First-principles data

With HSE06, we obtain for the (100) face of orthorhombic perovskite zinc metagermanate (5.1 Å thick) an average distance from each atom to its closest neighbor of 1.846 Å, a slab thickness between the outermost nuclei of 4.462 Å and a minimum interatomic distance of 1.775 Å.